First-principles data

compound; space group; system; theory; remark; result; experiment
vacancy-ordered double perovskite Rb2SeBr6; Fm-3m; -; DFT-LDA; doubtful; direction-averaged hole mass mh (harmonic mean) 1.143 m_0; -
BaSrAl2F10; C2; -; r2SCAN meta-GGA; doubtful; direction-averaged hole mass mh (harmonic mean) 6.901 m_0; -
Ne; P63/mmc; -; DFT-LDA; doubtful; direction-averaged hole mass mh (harmonic mean) 4.071 m_0; -
In₄GaScSb₆; Pmm2; -; rSCAN; -; direction-averaged hole mass mh (harmonic mean) 0.198 m_0; -
CdP₂; Pna2₁; at 1 GPa; GLLB-SC; -; direction-averaged hole mass mh (harmonic mean) 0.585 m_0; -
KAlTe2; P42/m; -; SOGGA; -; direction-averaged hole mass mh (harmonic mean) 0.830 m_0; -
Sr₂BiNbO₆; C2/m; -; r2SCAN meta-GGA; -; direction-averaged hole mass mh (harmonic mean) 0.457 m_0; -
K2AlGaSe4; P1; -; DFT (PBEsol); -; "direction-averaged hole mass mh (harmonic mean) 1.042 m_0; energy per atom referenced to the C2-ordered phase with 100% unlike pairs -0.616 meV atom⁻¹"; -
Mo₃S₄Se₂; Cm; +3% biaxial strain in the (001) plane; OFR2; -; direction-averaged hole mass mh (harmonic mean) 0.856 m_0; -
Rb₂SCl₄Br₂; I4/mmm; -; optPBE-vdW; -; direction-averaged hole mass mh (harmonic mean) 1.735 m_0; -
C₁₀H₁₀Cl₂N₂Pd; C2/m; -; r2SCAN+SOC; doubtful; direction-averaged hole mass mh (harmonic mean) 5.313 m_0; -
Pb₂Hf₇O₁₆; R3̄; +3.6% shear strain between [1-100] and [0001]; r2SCAN meta-GGA; doubtful; direction-averaged hole mass mh (harmonic mean) 1.065 m_0; -
SeS; P1; -; GLLB-SC; doubtful; direction-averaged hole mass mh (harmonic mean) 0.864 m_0; -
GeClBr; C2/m; at 4 GPa; r2SCAN+rVV10; -; direction-averaged hole mass mh (harmonic mean) 0.938 m_0; -
MgCN2; R-3m; -; rev-vdW-DF2; -; direction-averaged hole mass mh (harmonic mean) 1.193 m_0; -
KTaO₃; Cmmm; -; r2SCAN meta-GGA; doubtful; direction-averaged hole mass mh (harmonic mean) 2.136 m_0; -
BaZrTi₂O₇; C2; -; r2SCAN meta-GGA; doubtful; direction-averaged hole mass mh (harmonic mean) 2.987 m_0; -
SnS; P2₁/m; -; DFT-LDA; -; direction-averaged hole mass mh (harmonic mean) 0.169 m_0; SnS (orthorhombic, Pnma): hole mass = 0.95 m_e (density-of-states)
Zn₂Ge₂AsP₂Sb; P1; -; DFT (PBEsol); -; direction-averaged hole mass mh (harmonic mean) 0.103 m_0; -
ordered AlP₀.₄As₀.₆; I4̄m2; -; EV93; -; direction-averaged hole mass mh (harmonic mean) 0.351 m_0; -
C₆Cl₄Te₆Ru₂; C2/m; at 2 GPa; TASK; -; direction-averaged hole mass mh (harmonic mean) 1.074 m_0; -
thortveitite (Sc2Si2O7); C2/m; -; DFT (PBEsol); doubtful; direction-averaged hole mass mh (harmonic mean) 3.146 m_0; -
SrGe4Se4S; Immm; -; r2SCAN meta-GGA; doubtful; direction-averaged hole mass mh (harmonic mean) 0.108 m_0; -
PbCaSn₂O₆; P4/mmm; -; SCAN+rVV10; doubtful; direction-averaged hole mass mh (harmonic mean) 1.418 m_0; -